Calculated properties

crystal; case; theory; e²Qq/h (¹⁴N) [MHz]; atomic spin population (Voronoi partitioning) [electrons]
AlN (aluminum nitride); Ti dopant on an Al site adjacent to a C dopant on a N site (Ti_Al–C_N), charge +1, spin 1/2, about C3v symmetry, nucleus: N with 4 Al at 1.89 to 1.93 Å, 5.04 Å from the atom with the most spin; r2SCAN on HSE06 geometries; 0.25; 0.006